Q: What does HSE06 hybrid DFT give for AgCl6CoCs2 (P-3m1)?
A: The calculated energy gap is 2.72 eV.

Task: estimate the DFT (PBEsol) result for a neutral vacancy on the Al sublattice (V_Al) (site 2 of 2) in Al2N8Sn3Zn3 (P-4) (32-site supercell) (remark: doubtful: the cell, or its vacuum, may be too small for this result).
Answer: calculated largest eigenvalue gap in the neighborhood of the Fermi level 0.208 eV and calculated ε(lowest unoccupied) − ε(highest occupied) 0.000 eV